DFT results

hafnium oxide (HfO₂) [Pca2₁, #29], complex formed by H in an interstitial position and an O self-interstitial, charge 0, spin 1/2, about C1 symmetry, nucleus: Hf with 8 O at 2.07 to 2.25 Å, 2.22 Å from the atom with the most spin | HSE06 (remark: this charge is never the stable one; the electron may be partly the host's own; the isotropic part lacks core polarization) | smallest-magnitude principal value of the ¹⁷⁷Hf hyperfine tensor: -20.1 MHz | intermediate-magnitude principal value of the ¹⁷⁷Hf hyperfine tensor: -21.3 MHz | largest-magnitude principal value of the ¹⁷⁷Hf hyperfine tensor: -23.8 MHz